Calculated properties

TaNbGaB [No. 8] | DFT-HSE06 | theoretical electronic band gap: 0.00 eV